Calculated properties

SrZn₂Sn₂ in No. 11, (100) surface plane, slab thickness = 4.7 Å | PET-OMat-S (machine-learned potential) | surface energy γ: 0.5 J/m2
TaRuAu in No. 107, (110) surface plane, slab thickness = 9.3 Å | WC (remark: doubtful: it includes the strain energy of another functional's geometry) | surface energy γ: 2.1 J/m2
TiAl₂ in No. 59, (001) surface plane, slab thickness = 8.4 Å | HSEsol (remark: doubtful: it includes the strain energy of another functional's geometry) | surface energy γ: 1.7 J/m2
YFeGe in I4/mmm, (100) surface, 6.0 Å film | DFT-PBEsol | surface energy γ: 1.7 J/m2
CoNi₄ in No. 87, (110) surface plane, slab thickness = 11.6 Å | hybrid DFT (HSE06) (remark: doubtful: it includes the strain energy of another functional's geometry) | surface energy γ: 2.0 J/m2
ullmannite-type IrSbS, (001) surface plane, slab thickness = 12.1 Å | DFT (r2SCAN) | surface energy γ: 1.3 J/m2
Fe₄RhPd₄ in No. 139, (110) surface plane, slab thickness = 11.2 Å | DFT-PBEsol | surface energy γ: 2.3 J/m2
MgSc2Pd3 in P-3m1, (10-10) surface, 11.9 Å film | vdW-DF3-opt1 (remark: doubtful: it includes the strain energy of another functional's geometry) | surface energy γ: 1.5 J/m2
SrAu3Si2 in C2/m, (100) surface, 14.6 Å film | DFT (r2SCAN) | surface energy γ: 0.9 J/m2
MoIr₃Al₂ in No. 123, (110) surface plane, slab thickness = 10.2 Å | DFT (LDA) (remark: doubtful: it includes the strain energy of another functional's geometry) | surface energy γ: 2.9 J/m2
ThIrSi₃ in No. 107, (100) surface plane, slab thickness = 6.4 Å | r2SCAN+D3(BJ)-ATM+SOC | surface energy γ: 1.6 J/m2
YCr₆Ge₆ in No. 191, (101̄1) surface plane, slab thickness = 7.7 Å | DFT-PBEsol (remark: doubtful) | surface energy γ: 1.9 J/m2
LaZrSbO₆ in No. 149, (112̄0) surface plane, slab thickness = 5.4 Å | DFT (r2SCAN) | surface energy γ: 1.2 J/m2
BaZnSe₂ in No. 62, (001) surface plane, slab thickness = 7.6 Å | hybrid DFT (HSE06) | surface energy γ: 0.5 J/m2
HgTl in No. 221, (110) surface plane, slab thickness = 8.0 Å | LDA (VWN) (remark: doubtful: it includes the strain energy of another functional's geometry) | surface energy γ: 0.4 J/m2
Rh₃In in No. 59, (100) surface plane, slab thickness = 6.8 Å | rMS-RPBEl (remark: doubtful: it includes the strain energy of another functional's geometry) | surface energy γ: 1.5 J/m2